Formula	System	Method	Remark	Total kinetic energy of the atoms remaining at the end of the 544 fs trajectory [eV]	ΔPE at the last time step (544 fs) [eV]	E_diss (damping into the surrounding solid, end of the 544 fs run) [eV]
initially clean buckled-dimer Si(100)-p(2×2) with 13.5 F atoms added per nm²	one impact of a neutral 75 eV Ar atom, incident along the normal, aimed at a point 0.1 Å from the middle of the widest gap between the top atoms, on a line that passes 1.44 Å from F 0.5 Å below the top and 0.89 Å from Si 3.5 Å below the top, slab at 0 K	r2SCAN molecular dynamics	the slab is thin for this impact; one trajectory, not a mean	3.50	14.14	56.28